First-principles data

When SrAu2Zn2 (P4/nmm) is calculated with PBEsol, the B0 is 75 GPa.
We ran r2SCAN on Z-phase TaCrN (P4/nmm) and found that its B0 is 320 GPa.
We ran PET-OMat-S (machine-learned potential) on HfTa2VC3 (R3m) and found that its B0 is 231 GPa.
When YSc2AlC (P4/mmm) is calculated with HSE06, the B0 is 99 GPa.
When C7H3F2As (P21/m) is calculated with rVV10, the B0 is 10 GPa.
We ran PET-OMat-S (machine-learned potential) on CdSnAsP (Ama2) (C2-ordered, unlike-pair fraction 58%) and found that its B0 is 49 GPa.
When WC2 (R-3m) is calculated with HSE06, the B0 is 416 GPa.
When CoAlY (Pnma) is calculated with PET-OMat-S (machine-learned potential), the B0 is 91 GPa.
We ran SevenNet-0 (machine-learned potential) on HgCd5Se3Te3 (Pm) and found that its B0 is 37 GPa.
We ran rVV10 on HfZr2SnTe8 (P2/m) and found that its B0 is 29 GPa.
When LiCd2GaSe4 (I-4) is calculated with PBEsol, the B0 is 45 GPa.
When IrCu4Al5 (P4/mmm) is calculated with PET-OMat-S (machine-learned potential) (remark: doubtful: it relaxed to a cell whose proportions differ from the given one's by over 8%), the B0 is 135 GPa.